* TlSbF8 (P-1, #2): r2SCAN+rVV10 vertical energy spacing from the valence band edge to the next band below 0.23 eV, minimum interband spacing to the next-higher band over near-edge electron states 3.25 eV, smallest energy separation to the next band among states near the valence band maximum 0.13 eV
* InZrF7 (P21): r2SCAN+rVV10 vertical energy spacing from the valence band edge to the next band below 0.10 eV, minimum interband spacing to the next-higher band over near-edge electron states 1.07 eV, smallest energy separation to the next band among states near the valence band maximum 0.00 eV, energy separation between the CBM and the opposite-spin conduction band edge 0.00 eV, magnitude of the exchange splitting of the valence band edge 0.00 eV
* Zn2MgF6 (P-31m, #162): r2SCAN+rVV10 vertical energy spacing from the valence band edge to the next band below 0.28 eV, smallest energy separation to the next band among states near the valence band maximum 0.00 eV, energy separation between the CBM and the opposite-spin conduction band edge 0.00 eV, magnitude of the exchange splitting of the valence band edge 0.00 eV